HSE run on NaLaTe₂O₈ in I4̄ finished: heat of formation = -1.63 eV/atom
r²SCAN run on Ti3GeN in Cmcm finished: heat of formation = -1.26 eV/atom
r²SCAN run on CsHgTl₃ in I4mm finished: heat of formation = -0.15 eV/atom
r²SCAN run on PtAgBi₂ in P3̄m1 finished: heat of formation = -0.15 eV/atom
r2SCAN+rVV10 run on Zn(C₂H₇ON₄)(PO₄) in P2₁/c finished: heat of formation = -0.99 eV/atom
r2SCAN+rVV10 run on α-gallium phosphate in P3₁21 finished: heat of formation = -2.34 eV/atom; vs experimental value: formation enthalpy = -1413 kJ/mol, or -2.441 eV/atom (trigonal)
r²SCAN run on RaPtSi₃ in I4mm finished: heat of formation = -0.51 eV/atom
r²SCAN run on HfBe2 in P6/mmm finished: heat of formation = -0.20 eV/atom
B3LYP run on YIn₇Ga₂₄O₄₈ in Cm finished: heat of formation = -1.91 eV/atom
HSE run on Cd4SiS6 in Cc finished: heat of formation = -0.77 eV/atom
GGA-PBEsol run on ScFeSi in Pnma finished: heat of formation = -0.75 eV/atom
r²SCAN run on Bi3ScO6 in Ia-3 finished: heat of formation = -1.80 eV/atom
r²SCAN run on Tl2GeO3 in Cmc21 finished: heat of formation = -1.32 eV/atom
r2SCAN+rVV10 run on NbIBr3 in Immm finished: heat of formation = -0.94 eV/atom
r²SCAN run on Ruddlesden–Popper Sr₄V₃O₁₀ finished: heat of formation = -3.04 eV/atom
HSE run on Li₂O (lithium oxide) in Fm3̄m finished: heat of formation = -1.89 eV/atom; vs experimental value: formation enthalpy = -596 kJ/mol (298 K)